| Compound | Symmetry | Functional | Remark | Result |
|---|---|---|---|---|
| V3Mo2Pd | P4/mmm | hybrid DFT (HSE06) | - | electronic DOS in a window of about ±0.2 eV centered on the Fermi energy 0.751 states/eV per atom |
| Ti5CrN6 | C2/m | hybrid DFT (HSE06) | not the ground state | computed bandgap 0.00 eV |